formula & space group & method & remark & energy of mixing ΔE_mix (reference states: CaPd3Au2 and YPd3Au2, both in space group P6/mmm) [meV/atom] \\
\hline
CaYPd6Au4 & Immm, orthorhombic & DFT-PBEsol & doubtful: the cell and its end members may not have kept one structure & -2.364 \\